Simulation summary

1. CuZn2P2O8 (space group P-1): r²SCAN (remark: doubtful) conduction-band effective mass 4.97 m0
2. InYAl2N4 (space group P3m1): LDA (VWN) conduction-band effective mass 0.22 m0